Within DFT (PBEsol), Hf$_2$Ru intermetallic (P4/mmm) (fixed Ta$_2$Ru cell) is found to have a density of states within about 0.2 eV of the Fermi level of 0.716 states/eV per atom. Within optB86b-vdW, NbAu$_2$ intermetallic (P6/mmm) (under 12 GPa pressure) is found to have a density of states within about 0.2 eV of the Fermi level of 0.303 states/eV per atom and a mean Fermi velocity of 6.441 10⁵ m/s. Within HSE06 hybrid DFT, La3AgN3 (No. 123) is found to have a density of states within about 0.2 eV of the Fermi level of 0.273 states/eV per atom. Within r2SCAN meta-GGA, InAl3N3As (P3m1) is found to have a density of states within about 0.2 eV of the Fermi level of 0.095 states/eV per atom.